Calculated properties

amorphous InGaZnO4 of low density (5.24 g/cm³), O atom (bonded to 2 Ga and 1 Zn at 1.84 to 1.98 Å), defect-free, quenched sample 3 / r²SCAN with semicore states (remark: such values missed their lab check; a learned potential made the glass) / C_Q(¹⁷O) 5.18 MHz
Hf(cyclo[CCHCHCHCH]) adsorbed on Hf/N-terminated HfN(100) / rev-vdW-DF2 (remark: the program warned about an electronic state) / nearest-neighbour Hf_ads–N_surf distance 2.11 Å / shortest Hf(adsorbate)–Hf(surface) bond length 3.11 Å / nearest-neighbour C_ads–Hf_surf distance 2.28 Å / longest intra-adsorbate Hf-C bond length 2.60 Å / largest C-C bond length inside the adsorbate 1.45 Å